Calculated properties

With B3PW91, we obtain for wurtzite-kesterite ZnAg₂SiS₄ ([001] axis strained by +1.5%, remaining dimensions unchanged) a calculated band gap Eg of 3.20 eV. Experimentally, unstrained ZnAg2SiS4 (Pc) has an optical gap of 3.28 eV.

With HSE06, we obtain for AlCu₂Au (space group No. 123) an electronic DOS in a window of about ±0.2 eV centered on the Fermi energy of 0.236 states/eV per atom and a mean magnitude of the group velocity on the Fermi surface of 13.12 10⁵ m/s.